{"compound": "La3SbSe6", "space_group": "Cmc21", "system": "(021) surface, ending in Se over Sb, from the bulk band edges", "method": "HSE06", "ionization potential (IP) [eV]": 5.32}
{"compound": "AlN", "space_group": "P42/mnm", "system": "interstitial N", "method": "HSE06", "(3-/1-) CTL above the VBM [eV]": 4.72, "(3-/1-) CTL below the CBM [eV]": 0.49}
{"compound": "W0.75V0.25", "space_group": "Im-3m, no. 229", "system": "statistically disordered mixed crystal", "method": "r2SCAN", "enthalpy of mixing [meV per atom]": -72.1, "alloy interaction parameter [eV per shared site]": -0.384, "ρ_calc [g/cm3]": 16.4, "volume expansion relative to Vegard's rule [%]": 0.2}
{"compound": "B2S3", "space_group": "P21/c", "system": "(100) surface, ending in B over 2 S and B, from the bulk band edges", "method": "r2SCAN+rVV10", "ionization potential (IP) [eV]": 6.58}
{"compound": "MoAl5", "space_group": "P6322", "system": "(10-10) surface, ending in half a plane of Al over MoAl3", "method": "r2SCAN", "isotropic surface stress f (tensile positive) [N/m]": 0.6}
{"compound": "rhombohedral germanium(II) telluride", "system": "V_Te defect, at the allowed chemical potentials that minimize its formation energy", "method": "r2SCAN+rVV10 with HSE06 band edges", "E_f(q = +2, E_F = E_VBM) [eV]": 1.76, "E_f(q = +1, E_F = E_VBM) [eV]": 2.27, "E_f(q = 0, E_F = E_VBM) [eV]": 2.46}
{"compound": "LaV0.5Cr0.5O3", "space_group": "P21/c", "system": "random alloy", "method": "HSE06", "calculated band gap [eV]": 2.75}
{"compound": "SrSbSe2F (111)", "space_group": "P4/nmm, no. 129", "system": "terminated by Sr over Se", "method": "r2SCAN+rVV10", "change in distance of the outermost Sr atoms from the slab midplane on relaxation [Å]": -0.28}
{"compound": "monoclinic HfO2", "space_group": "P21/c", "system": "In on Hf's site next to Mg on Hf's site", "method": "HSE06", "remark": "the host may rearrange around In_Hf–Mg_Hf(+1); the host may rearrange around Mg_Hf(+1)", "E_b for In_Hf^{0} + Mg_Hf^{1+} → (In_Hf-Mg_Hf)^{1+} (> 0 is attractive) [eV]": 0.78}
{"compound": "Cd0.5Mn0.5Se", "space_group": "P6_3mc, no. 186", "system": "statistically disordered mixed crystal", "method": "r2SCAN+rVV10", "enthalpy of mixing [meV per atom]": 6.3, "alloy interaction parameter [eV per shared site]": 0.050, "net magnetic spin moment μ_spin [Bohr magnetons per atom]": 0.00, "ρ_calc [g/cm3]": 5.09, "volume expansion relative to Vegard's rule [%]": 0.2}
{"compound": "Heusler Pd2HfSn", "system": "V_Hf^{0} defect, Hf-rich", "method": "r2SCAN", "unrelaxed formation energy E_f [eV]": 2.01, "net moment change [μB]": 0.0}
{"compound": "Mg3PdO2(BO3)2", "space_group": "C2/m", "system": "(111) surface, ending in O over half a plane of Mg2B2, 2 O, O and MgPd", "method": "r2SCAN", "offset of occupied surface levels above the VB edge [eV]": 0.46, "depth of empty surface states below the conduction band minimum [eV]": 0.67, "isotropic surface stress f (tensile positive) [N/m]": 0.2}